First-principles data

At the HSE level, a complex of a Hf-on-Al substitution and a Mg-on-Al substitution (Hf<sub>Al</sub>–Mg<sub>Al</sub>) in theta-Al<sub>2</sub>O<sub>3</sub> [No. 12] (charge +1, spin 1/2, on the Al site with 6 O at a mean 1.93 Å and the Al site with 6 O at a mean 1.93 Å, about C1 symmetry, nucleus: O with 2 Al at 1.83 to 1.96 Å and 1 Mg at 2.08 Å, with the most spin) (remark: HSE06, which gave the structure, may spread the hole too far) shows a spin-up minus spin-down p occupation in the atom's PAW sphere of 0.634 electrons.
According to HSE, a complex of a Ca-on-Hf substitution and an interstitial Li atom (Ca<sub>Hf</sub>–Li<sub>i</sub>) in baddeleyite-type HfO<sub>2</sub> (charge 0, spin 1/2, about C1 symmetry, nucleus: O with 2 Hf at 2.07 to 2.12 Å, 1 O at 2.29 Å and 1 Ca at 2.36 Å, with the most spin) (remark: this charge is never the stable one) has a spin-up minus spin-down p occupation in the atom's PAW sphere of 0.486 electrons.